Calculated properties

Crystal  Symmetry  Method  Remark  E_form [eV atom⁻¹]
orthorhombic TaTi3C2V2  Pmm2, orthorhombic  MS0  -  0.19
hexagonal Sc3GaN2  P63/mmc, hexagonal  PET-OMat-S (machine-learned potential)  -  -1.50
tetragonal KBaTeF  P4/nmm, tetragonal  DFT (r2SCAN)  -  -2.47
tetragonal Nb2Au  I4/mcm, tetragonal  hybrid DFT (HSE06)  doubtful: it includes the strain energy of another functional's geometry  0.12
orthorhombic Hf4NbCrN6  Amm2, orthorhombic  DFT (r2SCAN)  -  -1.53
orthorhombic ScInTe3  Cmc21, orthorhombic  MACE-MPA-0+D3(BJ) (machine-learned potential)  -  -0.71
tetragonal Au15AgSn4  P4/mmm, tetragonal  DFT (r2SCAN)  -  0.02
hexagonal Hf6GaAl  P-6m2, hexagonal  DFT (r2SCAN)  -  -0.24
SeS2  R-3m  SCAN  doubtful: it includes the strain energy of another functional's geometry  0.26
monoclinic PbGeBr4  C2, monoclinic  optB88-vdW  doubtful: it includes the strain energy of another functional's geometry  -1.02
trigonal In4Ga2N3As3  P3m1, trigonal  hybrid DFT (HSE06)  doubtful: it includes the strain energy of another functional's geometry  0.07
tetragonal FeGeAl  I4mm, tetragonal  DFT (LDA)  -  -0.26
tetragonal HfNi4Zn2Ge  P4/mmm, tetragonal  DFT-PBEsol  -  -0.34
monoclinic Ta2Ti3  C2/m, monoclinic  BEEF-vdW  doubtful: it includes the strain energy of another functional's geometry  0.09
orthorhombic La2Pt3In3  Amm2, orthorhombic  MS2  doubtful: it includes the strain energy of another functional's geometry  -0.70
Fe2Al  P-3m1  PET-OMat-S (machine-learned potential)  -  -0.24
monoclinic Mg2CuHg3O6  C2/m, monoclinic  DFT-PBEsol  -  -1.16
tetragonal Li4Ag3  I4/mmm, tetragonal  DFT-PBEsol  -  -0.17
Mo3CrN4  R-3m  DFT (r2SCAN)  doubtful  -0.38
hexagonal Fe3ZnGe2  P6/mmm, hexagonal  rMS-RPBEl  doubtful: it includes the strain energy of another functional's geometry  -0.08
monoclinic PbWS2Se2  C2/m, monoclinic  hybrid DFT (HSE06)  doubtful: it includes the strain energy of another functional's geometry  -0.24
rhombohedral La4PTe3  R-3m, rhombohedral  PET-OMat-S (machine-learned potential)  -  -1.63
FeSeO  P21/c  hybrid DFT (HSE06)  -  -0.45
SrCaFePbO6  F-43m  AM05  doubtful: it includes the strain energy of another functional's geometry  -1.83
BaZrTi2O7  C2  optB88-vdW  -  -3.50
triclinic Ge2SSe3  P-1, triclinic  vdW-DF2  doubtful: it includes the strain energy of another functional's geometry  0.03
tetragonal Ti12Cu3Ni  I4/mmm, tetragonal  MACE-MPA-0 (machine-learned potential)  -  -0.09
HfNi5As  P4/mmm  RPA@r2SCAN  -  -0.33
tetragonal LuAu2O4  I41/a, tetragonal  N12  doubtful: it includes the strain energy of another functional's geometry  -1.20
tetragonal SrAu2Zn2  P4/nmm, tetragonal  r2SCAN+SOC  -  -0.56
cubic NbCu7  Fm-3m, cubic  WC  -  0.24
cubic VIrCoGa  F-43m, cubic  DFT (r2SCAN)  -  -0.50